a-InGaZnO4, O atom (bonded to 1 In, 1 Ga and 1 Zn; to 2 In, 1 Ga and 1 Zn without the defect; 3.15 Å from the defect) at an O vacancy holding one H (charge -1; as H on metal; the missing O was bonded to 1 In, 1 Ga and 1 Zn; nearest metals Zn at 1.7 Å, In at 1.9 Å, Ga at 2.3 Å, Ga at 2.6 Å and Ga at 3.1 Å)
functional: LAK on r2SCAN geometries
remark: such values missed their lab check; a learned potential made the glass; it may ionize in a larger cell; metals trap two of the electrons, and in HSE06 such forms are almost never as stable as charge +1
quadrupole coupling C_Q of ¹⁷O: -2.57 MHz

(101)-oriented alpha-cristobalite SiO2 with 4.9 Q3 Si-OH surface sites per nm², band of the Si-O stretch of OH bonded to Si (the higher in wavenumber of 2 such; one mode per cell) at the reacting site after the step O-Ru(C5H5)(CO)2* + H2O → O-Ru(OH)(CO)2* + CpH (earlier: RuCpEt(CO)2 binds at O-H and loses Et as C2H6), cell area 1.6 nm²
functional: DFT-PBEsol
remark: such values missed their lab check in r2SCAN+rVV10; the product may have lower forms
harmonic wavenumber: 953 cm-1

zinc-blende AlP [F-43m], substitutional gadolinium on the aluminum site
functional: r2SCAN with HSE06 band edges
remark: a further charge may be stable
highest stable charge: 1 e
lowest stable charge: 0.00 e

polar orthorhombic (Pca21) HfO2 with Y on 6.25% of the cation sites and Mo on 3.12% of the cation sites, stress-free, one quasi-random Hf29Y2MoO64 cell, uniform polarization reversal with oxygen crossing the cation planes, through Pbcm
functional: HSE06 on r2SCAN+rVV10 geometries
remark: not checked against measurements
switching barrier: 189.6 meV per formula unit

cubic BAs [F-43m], iron on the boron sublattice at the B-core 30° Shockley partial dislocation, Burgers vector 1/6⟨112⟩, line along ⟨110⟩, glide plane (111), core structure: glide set, with its core atoms paired along the line, one defect per 13.5 Å of line
functional: DFT-r2SCAN
remark: not checked against measurements; an electronic state is unsure
transition level above the bulk valence band (+1/0, at the core): 0.16 eV
transition level above the bulk valence band (+1/0, in the bulk): 0.34 eV
transition level above the bulk valence band (0/-1, in the bulk): 0.47 eV
transition level above the bulk valence band (-1/-2, in the bulk): 1.37 eV

monoclinic ZrO2 [P2_1/c], pair made of substitutional yttrium on the zirconium site and substitutional germanium on the zirconium site, charge 0, spin 1/2, about C1 symmetry, nucleus: Ge with 6 O at 1.86 to 2.02 Å, part of the defect, 2.87 Å from the atom with the most spin
functional: DD-PBE0 on HSE06 geometries
remark: a lower, rearranged state exists
quadrupole coupling eQVzz/h of ⁷³Ge: -4.34 MHz
net spin on the atom (in its Voronoi cell): -0.005 electrons

alpha-Al2O3 [R-3c], substitutional carbon on the oxygen site, spin-polarized, total moment 1 μB at charge state +1 and 2 μB at charge state 0
functional: DFT-HSE06
remark: one charge is never the lowest (negative U)
mass-weighted displacement ΔQ between the charge states (+1/0): 3.91 amu^½ Å
largest displacement of an atom between the charge states (+1/0): 0.67 Å

cubic InP [F-43m], nickel on the indium sublattice at the P-core 90° Shockley partial dislocation, Burgers vector 1/6⟨112⟩, line along ⟨110⟩, glide plane (111), core structure: glide set, with the double-period reconstruction, one defect per 16.7 Å of line
functional: dielectric-dependent r2SCAN hybrid on r2SCAN geometries
remark: the same calculation in r2SCAN missed its lab check in Si; includes the potential of a charged line, which depends on the cell
binding energy to the dislocation (positive if they attract, charge -1): 0.71 eV

arsenic on the gallium site near the interface of Al2O3 on cation-terminated In0.5Ga0.5As(001), 9.3 Å into the In0.5Ga0.5As from interface 2, the lower cation-terminated (001) face of In0.5Ga0.5As against Al2O3, at a site bonded to 4 As
functional: TASK
remark: one site in one model; the same calculation in HSE06 missed its lab check
transition level above valence band of In0.5Ga0.5As (+2/+1): 0.07 eV
transition level above valence band of In0.5Ga0.5As (+1/0): 0.42 eV

gas-phase ligand exchange NbCp(CO)4 + AlH3 → NbH(CO)4 + AlH2Cp
functional: transition-state theory with Eckart tunneling on r2SCAN-D4//ωB97X-D3(BJ)
remark: not checked against measurements; in ωB97M-V at 300 °C it's limited by the products' separation, so only an upper bound
log10 of the rate constant in cm³ molecule⁻¹ s⁻¹ (100 °C, high-pressure limit): -36.9
log10 of the rate constant in cm³ molecule⁻¹ s⁻¹ (200 °C, high-pressure limit): -30.5
log10 of the rate constant in cm³ molecule⁻¹ s⁻¹ (300 °C, high-pressure limit): -26.3
log10 of the rate constant in cm³ molecule⁻¹ s⁻¹ (400 °C, high-pressure limit): -23.3

amorphous In-Ga oxide (In:Ga = 1:2), O atom (bonded to 2 In and 1 Ga; to 3 In and 1 Ga without the defect; 3.96 Å from the defect) at an O vacancy holding one H (charge -1; as H on metal; the missing O was bonded to 1 In and 2 Ga; nearest metals Ga at 1.5 Å, In at 1.6 Å, Ga at 2.3 Å, Ga at 3.3 Å and In at 3.4 Å)
functional: LAK on r2SCAN geometries
remark: such values missed their lab check; a learned potential made the glass; metals trap two of the electrons, and in HSE06 such forms are almost never as stable as charge +1; the sign means little, as η is near 1
quadrupole coupling C_Q of ¹⁷O: 3.21 MHz

gas-phase dissociative ionization e⁻ + HfMe(NMe2) → HfMe + NMe2⁺ (rearranged) + 2 e⁻
functional: CCSD(T)//ωB97X-D3(BJ)
remark: not checked against measurements; the spin-orbit correction may lower a closed shell slightly too much
thermochemical threshold energy at 0 K: 9.84 eV